| Formula | Case | Functional | Remark | lg of the substrate-to-substrate uptake rate ratio, Ru(0001) divided by HfO₂, T = 150 °C | lg of the substrate-to-substrate uptake rate ratio, Ru(0001) divided by HfO₂, T = 250 °C | lg of the substrate-to-substrate uptake rate ratio, Ru(0001) divided by HfO₂, T = 350 °C |
|---|---|---|---|---|---|---|
| bare Ru(0001) versus amorphous HfO2 with 6.7 OH per nm² | initial uptake of HfCl4 after the inhibitor iodoethane (100 Pa; a layer with a one-molecule gap in each cell wherever it stays), precursor at 10 Pa | transition-state theory on r²SCAN+rVV10 (no better than guessing on published processes) | this method missed its lab check on sticking probabilities; first steps on ideal surfaces, not a film's selectivity; one patch of a glass that a learned potential made; this approach missed its lab check on selectivity; uptake on HfO2 may be too high; uptake on Ru(0001) may be too high | 0.0 | 0.0 | 0.0 |